Computed values

crystal & space group & theory & DOS near E$_F$ (about ±0.4 eV) [states/eV per atom] \\
\hline
LaCu2Zn4 & I4/mmm & HSE12s & 0.284 \\